Computed values

Compound, Symmetry, Functional, Remark, Undoped electrical conductivity over relaxation time at 600 K [×10¹⁸ per Ω m s], Undoped electrical conductivity over relaxation time at 900 K [×10¹⁸ per Ω m s]
half-Heusler TaCoSn, F-43m, r2SCAN + SOC, "The undoped crystal's own electrons and holes change the coefficient by 10 μV/K or more up to 10¹⁸ per cm³ at 900 K, and the second set's often at heavier doping and lower temperature too. Those values hang on the gap, and on giving electrons and holes the same relaxation time. HSE06 gives these bands a gap of 1.44 eV", 0.00023, 0.020